{"compound": "ScTi2Cr3", "space_group": "No. 123", "method": "r2SCAN meta-GGA", "remark": "not the ground state", "net magnetization [Bohr magnetons per atom]": 1.09}
{"compound": "KCoF3", "space_group": "No. 123", "system": "+0.75% uniaxial strain along [001]", "method": "r2SCAN meta-GGA", "net magnetization [Bohr magnetons per atom]": 0.00}
{"compound": "LiMnN", "space_group": "No. 31", "system": "on the lattice of LiFeN", "method": "HSE06 hybrid DFT", "net magnetization [Bohr magnetons per atom]": 0.33}
{"compound": "BaSrCaFeO6", "space_group": "No. 119", "method": "r2SCAN meta-GGA", "net magnetization [Bohr magnetons per atom]": 0.40}